* gas-phase reaction SiMeCl3 + HF → SiFCl3 + CH4: r2SCAN-D4//PBE0-D3(BJ) (remark: not checked against measurements; the barrier from the reactants' complex may be much higher) single-step enthalpy barrier at 298 K from separated reactants 149.5 kJ/mol
* diamond (C): r2SCAN + Boltzmann transport (3- and 4-phonon and isotope scattering) (remark: only informally compared with measurements) phonon thermal conductivity kph at 300 K for a Casimir length of 20 nm 77.8 W m-1 K-1, phonon thermal conductivity kph at 300 K for a Casimir length of 100 nm 313 W m-1 K-1, phonon thermal conductivity kph at 300 K for a Casimir length of 1000 nm 1220 W m-1 K-1
* MeOH adsorbed on Si(111), with one CH3 on each top Si atom, coverage 0.87 per nm², intact: r2SCAN+rVV10 total Bader charge summed over the adsorbate atoms, net of nuclear charge 0.00 e, vacuum-level change caused by the adsorbate -0.07 eV
* a-Si3N4 surface bearing 4.3 NH2 groups and 4.3 NH groups per nm², reaction N-H* + HfI4 → N-HfI3* + HI at a full inhibitor layer of acetic acid (bound by AcOH + NH2* → C2H3O2* + NH3; 4.3 per nm²), less one molecule per cell,, 1.16 nm² cell, gas at 10 Pa: transition-state theory on HSE06-D3(BJ)//r2SCAN+rVV10 (remark: not checked against measurements; its edge-sharing tetrahedra may be unusually reactive; one patch of a glass that a learned potential made; the slab has a lower form; with estimated vibrations) Arrhenius activation energy of the surface reaction starting from the adsorbed state at 250 °C 1.74 eV, log10(k/s⁻¹) from the adsorbed state at 250 °C -3.7, log10 of the reactive uptake coefficient at 250 °C -0.6
* TaN (tantalum nitride) (P-6m2), random substitution of nitrogen by carbon, 2.9 per 100 lattice sites, or 6% of the N sites: LDA on PBEsol geometries Fermi-level DOS per atom 0.20 states/(eV atom)
* gaseous MoF4Cl, name: chlorotetrafluoromolybdenum: CCSD(T)//ωB97X-D3(BJ) (remark: not checked against measurements; a large triples correction) vertical IE 10.02 eV
* SiClCH2CHCH2(ads) → SiCH2CHCH2(ads) + Cl(ads) on Si-terminated IrSi(011) (axes b < a < c): harmonic transition-state theory on optB88-vdW//rev-vdW-DF2 (remark: the same calculation in rev-vdW-DF2 missed its lab check on barriers; the saddle has no imaginary mode on a rigid slab) log10 of the forward rate constant in s⁻¹ at 200 °C 7.6, log10 of the forward rate constant in s⁻¹ at 300 °C 8.4, log10 of the forward rate constant in s⁻¹ at 400 °C 9.0, 300 °C reverse rate constant per site at unit coverages, log10(k/s⁻¹) 7.1
* amorphous indium gallium oxide with an atomic In:Ga ratio of 1:5, O atom (bonded to 3 Ga; 2.60 Å from the defect) at an O vacancy holding one H (charge -1; as H on metal; the missing O was bonded to 3 Ga; nearest metals Ga at 1.9 Å, Ga at 2.0 Å, Ga at 2.6 Å, Ga at 3.2 Å and Ga at 3.4 Å): DFT (r2SCAN) (remark: not checked against measurements; a learned potential made the glass; metals trap two of the electrons, and in HSE06 such forms are almost never as stable as charge +1; without the cell's charged background, about 0.2 eV higher per unit of positive charge; with the core hole its sign may differ) initial-state O 1s core-level binding energy shift relative to the O average in the defect-free film -0.46 eV, defect-induced initial-state shift in the O 1s binding energy of the same atom -0.20 eV
* HCHO* → CH2* + O* on the Si-terminated NiSi2(111) surface: RPBE//rev-vdW-DF2 activation energy (Ea) relative to the adsorbed reactant state 1.04 eV, apparent activation barrier, referenced to the gas-phase reactant 0.14 eV
* amorphous InGaZnO4 cooled from the melt at 3 K/ps, O atom (bonded to 3 In and 1 Zn at 1.91 to 2.23 Å), defect-free, quenched sample 8: LAK on r2SCAN geometries (remark: such values missed their lab check; a learned potential made the glass) C_Q (e²qQ/h) of ¹⁷O 1.22 MHz
* gaseous GeCl(C2H4), name: chloro(ethylene)germanium: ωB97M-V//ωB97X-D3(BJ) (remark: not checked against measurements) adiabatic EA 1.93 eV
* bare Cu(110) facet, reaction MoCl5 → MoCl4* + Cl* (dissociative adsorption), 1.08 nm² cell: RPBE//r2SCAN+rVV10 (remark: not checked against measurements) adsorption energy before reaction, E(adsorbed) − E(separated) -2.18 eV, product energy referenced to the separated reactants -2.33 eV, reaction energy for the lowest-energy site found, from separated reactants to product -2.60 eV